Calculated properties

With PBE0-D3(BJ)/SMD//B3LYP-D4, we obtain for hydrolytic cleavage of the gallium–nitrogen bond of the GaN model compound Ga(OH)F(H2O)-NHGa(OH)2(H2O) by H2O in an aqueous medium (extra explicit H2O: 3, medium: pure water, reaction: hydrolysis) (remark: this method missed its lab check; the metal has fewer neighbors than in many solids, so may react far more easily than its film; the metal may hold too few waters; ωB97M-V's barriers on metals are below measured ones; forms with a further bridge, which can be much lower, were left out) a largest free energy barrier at 25 °C measured from the reactants or any preceding minimum of 59.1 kJ/mol and a base-10 logarithm of the per-bond Eyring rate (s⁻¹) in neat water at 25 °C of 2.4.
With HSE06 ΔSCF on r2SCAN+rVV10 geometries, we obtain for a surface Ga atom (bonded to 3 As, and to O of the adsorbate; 0.6 Å below the adsorbate-free surface's top heavy atom) beside intact adsorbed RuO4 on bare In0.5Ga0.5As(110) surface (surface concentration Γ = 0.69 nm⁻²) (remark: its lab check passed, but had no case like this; the alloy is an ordered stand-in; its calibration, in a metal, may not carry over; a bond of the surface opens) an EB(Ga 2p3/2) (adsorbate-free surface E_vac = 0, calibrated to one experimental line) of 1121.76 eV.
With r2SCAN meta-GGA, we obtain for cubic platinum dialuminide (PtAl2) (space group Fm-3m) (fluorite phase, (001)[110] shear deformation with the remaining strain components free to relax) (remark: not checked against measurements; approximate; only a few wavevectors were tested) a critical true stress σc (phonon instability occurs first) of 4.99 GPa and a critical engineering shear strain γc for the first lattice instability of 10.3 %.
With r2SCAN molecular dynamics, we obtain for the recoil ejection of N from the surface of molybdenum (100) (clean starting surface, added nitrogen coverage 10.1 nm⁻²) (outward normal impulse on an outermost nitrogen atom bound to the surface via 5 molybdenum neighbors, recoil energy 7.976 eV, one trajectory in a 0.79 nm² simulation cell at 0 K) a N kinetic energy perpendicular to the surface at 5.26 fs of 6.84 eV, a N kinetic energy perpendicular to the surface at 11.23 fs of 4.67 eV, a N kinetic energy perpendicular to the surface at 17.38 fs of 2.75 eV, a N kinetic energy perpendicular to the surface at 27.39 fs of 1.28 eV, a N kinetic energy perpendicular to the surface at 43.31 fs of 0.58 eV and a N kinetic energy perpendicular to the surface at 62.54 fs of 0.29 eV.
With HSE06 hybrid DFT, we obtain for a defect pair of a missing Si atom and S incorporated on the C sublattice in 4H-silicon carbide (4H polytype, charge 0, spin 1, on the hexagonal site of C and the hexagonal site of Si, about Cs symmetry, nucleus: S with 3 Si at 2.16 to 2.17 Å, part of the defect, 3.04 Å from the atom with the most spin) (remark: the isotropic part lacks core polarization) a ³³S HFC tensor principal component (smallest in magnitude) of -7.48 MHz, an intermediate-magnitude principal value of the ³³S hyperfine tensor of -8.11 MHz and a ³³S A-tensor eigenvalue with the largest absolute value of -8.22 MHz.
Calculations on a shorted capacitor of polar (Pca21) Hf0.5Zr0.5O2 (001) on Ti-ended TiN(111) and under Mo(110) (8 cation planes thick, ordered alloy, rock-salt TiN and bcc Mo strained to fit the film, abrupt single-domain model, polarization counted from cubic fluorite, at the top electrode) with spin-polarized r2SCAN+rVV10 on geometries relaxed without spin (remark: the same calculation in r2SCAN+rVV10 missed its lab check; includes any change in the interface's bonding) yield a ΔφBn on switching P from pointing toward the electrode to pointing away from it of -0.16 eV.
Calculations on the reaction Ru(Me-amd)2(CO)2* + O* → Ru(Me-amd)2(CO)* + CO2* on Ru(0001) (Me-amd: N,N'-dimethylacetamidinate) with r2SCAN+rVV10//rev-vdW-DF2 (remark: the same calculation in rev-vdW-DF2 missed its lab check; the saddle is only one stage's, and another may be higher; a lower path, on which other bonds change too, may exist; the barrier may be far too high, as the path may not begin at the reactant's lowest pose; DFT didn't follow the whole path) yield an ETS − EIS, with the reactants adsorbed separately as the initial state of 2.39 eV.
Calculations on a Ga atom (bonded to 4 O; 3.34 Å from the defect) at an O vacancy holding one H (charge +1; as H on metal; the missing O was bonded to 1 Ga and 3 Zn; nearest metals Ga at 1.8 Å, Zn at 2.3 Å, Zn at 2.4 Å, Zn at 2.5 Å and Zn at 3.6 Å) in amorphous Ga-Zn oxide (Ga:Zn = 1:2) with HSE06 on r2SCAN geometries (remark: such values missed their lab check; a learned potential made the glass) yield a ⁷¹Ga QCC (C_Q) of 24.3 MHz.